Computed values

β-Si3N4(0001) with 6.0 NH2 and 6.0 NH per nm², reaction N-H* + SiH3(NSi2H6) → N-SiH3* + disilazane (first ligand exchange), 1.50 nm² cell by transition-state theory on RPBE//r2SCAN+rVV10 (remark: r2SCAN+rVV10 missed its lab check on barriers; a higher saddle may lie on the way; a lower path may exist) → log10 of the reaction rate per free site in s⁻¹ from the gas at 1 Torr and 100 °C -21.8, log10 of the reaction rate per free site in s⁻¹ from the gas at 1 Torr and 200 °C -17.4, log10 of the reaction rate per free site in s⁻¹ from the gas at 1 Torr and 300 °C -14.4, log10 of the reaction rate per free site in s⁻¹ from the gas at 1 Torr and 400 °C -12.3
clean, fully strained Si0.75Ge0.25(001)-2×1, lattice-matched in plane to Si (strain −1.0%), reaction GeH4(g) → GeH3* + H* (dissociative adsorption) at the two atoms of one dimer (bare Si and bare Si), 2.36 nm² cell by transition-state theory on rev-vdW-DF2//r2SCAN+rVV10 (remark: r2SCAN+rVV10 missed its lab check on barriers; one random arrangement of the alloy) → log10 of the reaction rate per free site in s⁻¹ from the gas at 1 Torr and 400 °C 2.1, log10 of the reaction rate per free site in s⁻¹ from the gas at 1 Torr and 600 °C 2.4, log10 of the reaction rate per free site in s⁻¹ from the gas at 1 Torr and 800 °C 2.5, log10 of the reaction rate per free site in s⁻¹ from the gas at 1 Torr and 1000 °C 2.7, log10(k/s⁻¹) from the adsorbed state at 400 °C 9.4, log10(k/s⁻¹) from the adsorbed state at 600 °C 10.0
α-cristobalite SiO2(101) surface with a single-silanol density of 4.9 nm⁻², reaction O-Ta(NMe2)4* + H2O → O-Ta(NMe2)3(OH)* + HNMe2 (co-reactant's ligand exchange; following O-H* + Ta(NMe2)5 → O-Ta(NMe2)4* + HNMe2; the grafted Ta is bonded to one O of the surface), 1.63 nm² cell by transition-state theory on r2SCAN+rVV10 (remark: this method missed its lab check on barriers) → log10 of the reaction rate per free site in s⁻¹ from the gas at 1 Torr and 400 °C 4.7, log10(k/s⁻¹) from the adsorbed state at 100 °C 9.5, log10(k/s⁻¹) from the adsorbed state at 200 °C 10.1, log10(k/s⁻¹) from the adsorbed state at 300 °C 10.4, log10(k/s⁻¹) from the adsorbed state at 400 °C 10.7
clean (110) surface of AlAs, reaction SiH4(g) → SiH3* + H* (dissociative adsorption; SiH3 goes to the As atom and H to the Al atom) at two bonded surface atoms (bare Al and bare As), 1.36 nm² cell by transition-state theory on rev-vdW-DF2//r2SCAN+rVV10 (remark: r2SCAN+rVV10 missed its lab check on barriers) → log10 of the reaction rate per free site (s⁻¹) from the gas phase at 1 Torr and 400 °C -1.1, log10 of the reaction rate per free site (s⁻¹) from the gas phase at 1 Torr and 550 °C -0.5, log10 of the reaction rate per free site (s⁻¹) from the gas phase at 1 Torr and 700 °C 0.0, log10(k/s⁻¹) from the adsorbed state at 400 °C 5.6, log10(k/s⁻¹) from the adsorbed state at 550 °C 6.6, log10(k/s⁻¹) from the adsorbed state at 700 °C 7.3
Si(111) with one Cl on each top Si atom, etch step (*Si)2SiCl2 + F2(g) → (*Si)SiCl2F + *SiF (F2 breaking the Si-Si back bond; once the site has reacted with 1 Cl2), 1.15 nm² cell by transition-state theory on r2SCAN+rVV10 (remark: this method missed its lab check on barriers; a lower path may exist; a structure isn't fully relaxed; an adsorbed atom starts beneath the surface; includes the strain of a crowded layer) → log10 of the reaction rate per free site (s⁻¹) from the gas at 1 Torr and 25 °C -3.0, log10 of the reaction rate per free site (s⁻¹) from the gas at 1 Torr and 250 °C -0.2, log10 of the reaction rate per free site (s⁻¹) from the gas at 1 Torr and 600 °C 1.4, log10(k/s⁻¹) from the adsorbed state at 25 °C 4.3
adsorbate-free InP(001) in the 2×4 mixed-dimer structure, reaction AsH3(g) → AsH2* + H* (dissociative adsorption; AsH2 goes to the In atom and H to the P atom) at the two atoms of one dimer (bare In and bare P), 2.77 nm² cell by transition-state theory on RPBE//r2SCAN+rVV10 (remark: r2SCAN+rVV10 missed its lab check on barriers) → log10 of the reaction rate per free site in s⁻¹ from the gas at 1 Torr and 400 °C -2.7, log10 of the reaction rate per free site in s⁻¹ from the gas at 1 Torr and 550 °C -1.6, log10 of the reaction rate per free site in s⁻¹ from the gas at 1 Torr and 700 °C -0.9
Si0.5Ge0.5(100)-(2×1), with one Cl on each dimer atom, etch step (*Ge)(*Si)SiCl2 + HCl(g) → (*Si)SiCl3 + *GeH (HCl breaking the Si-Ge back bond; once the site has reacted with 1 HCl), 1.22 nm² cell by transition-state theory on HSE06-D3(BJ)//r2SCAN+rVV10 with a ωB97M-V cluster correction (remark: r2SCAN+rVV10 missed its lab check on barriers; includes the strain of a crowded layer; one random arrangement of the alloy) → log10 of the reaction rate per free site (s⁻¹) from the gas at 1 Torr and 25 °C -28.1, log10 of the reaction rate per free site (s⁻¹) from the gas at 1 Torr and 250 °C -15.0, log10 of the reaction rate per free site (s⁻¹) from the gas at 1 Torr and 600 °C -7.9, log10(k/s⁻¹) from the adsorbed state at 25 °C -21.8, log10(k/s⁻¹) from the adsorbed state at 250 °C -7.8
otherwise H-terminated Ge(110), reaction SiH4(g) → SiH3* + H* (dissociative adsorption) at two bonded surface atoms (bare Ge and bare Ge), 1.36 nm² cell by transition-state theory on HSE06-D3(BJ)//r2SCAN+rVV10 (remark: r2SCAN+rVV10 missed its lab check on barriers) → log10 of the reaction rate per free site in s⁻¹ from the gas at 1 Torr and 300 °C -0.8, log10 of the reaction rate per free site in s⁻¹ from the gas at 1 Torr and 400 °C -0.3, log10 of the reaction rate per free site in s⁻¹ from the gas at 1 Torr and 500 °C 0.1, log10(k/s⁻¹) from the adsorbed state at 300 °C 4.8, log10(k/s⁻¹) from the adsorbed state at 400 °C 5.8, log10(k/s⁻¹) from the adsorbed state at 500 °C 6.5